Computed values

NaTl$_{2}$SbCl$_{6}$ (P2$_{1}$/c, #14) was studied in r2SCAN+rVV10, where its main component V$_{zz}$ of the EFG tensor at Sb equals -0.69 ×10²¹ V/m², its (V$_{xx}$ − V$_{yy}$)/V$_{zz}$ at the Sb site equals 0.62, its abs(C$_{Q}$) for Sb equals 9.07 MHz and its highest pure quadrupole resonance frequency of antimony equals 2.56 MHz.
Within r2SCAN+rVV10, Rb$_{3}$OF (C2/c, #15) is found to have a volume of 28.4 Å³ per atom.
Ni$_{5}$Ir (P4/mmm, #123) was studied in r²SCAN, where its saturation magnetic polarisation J$_{s}$ equals 0.75 T and its spin polarization of the density of states at the Fermi level equals -60 %.
Within r2SCAN+U, NaLiNi(PO$_{4}$)F (P2$_{1}$/c, #14) is found to have a P–O nearest-neighbor distance of 1.53 Å, a Li–F nearest-neighbor distance of 1.90 Å, a Ni–O nearest-neighbor distance of 2.03 Å and a Na–O nearest-neighbor distance of 2.37 Å.
BaRh$_{4}$B (P6/mmm, #191) was studied in r²SCAN, where its ⟨ε$_{2}$^inter⟩ (800–2500 nm) equals 44.
Within r²SCAN, Sc4NiCu2Ag (R-3m) is found to have a σ$_{abs}$/V for a small spherical nanoparticle in water at λ = 400–700 nm of 25 μm²/μm³ and a σ$_{abs}$/V for a small spherical nanoparticle in water at λ = 700–1350 nm of 9.6 μm²/μm³.
Tl$_{2}$BaThS$_{4}$ (P2/m, #10) was studied in r2SCAN+rVV10, where its theoretical smallest same-k valence-to-conduction gap with SOC equals 1.76 eV.
Cs$_{2}$LiCrI$_{6}$ (P$\bar{3}$m1, #164) was studied in r2SCAN+U+rVV10, where its CBM effective mass equals 2.40 m_0.
GaTiV$_{2}$O$_{6}$ (R3, #146) was studied in HSE06, where its theoretical VBM–CBM gap equals 1.29 eV.
Within r²SCAN, FePd$_{3}$Pt$_{4}$ (C2/m, #12) is found to have a saturation magnetic polarisation J$_{s}$ of 0.58 T and a spin polarization of the density of states at the Fermi level of -44 %.
KLaCdO$_{3}$ (P2$_{1}$/m, #11) was studied in r2SCAN shifted to the HSE06 gap, where its n$_{∞}$ equals 1.98, its ε$_{∞}$ equals 3.94, its refractive index at 589 nm equals 2.03, its long-wavelength refractive-index anisotropy equals 0.065, its optical anisotropy Δn (589 nm) equals 0.073 and its Abbe number (ν$_{d}$) equals 27.
C20H14F2O3 (P-1) was studied in r2SCAN+rVV10, where its distance to the convex hull equals 263 meV atom⁻¹, its atomisation energy per atom equals 5.27 eV atom⁻¹ and its mass per unit volume equals 1.51 g/cm3.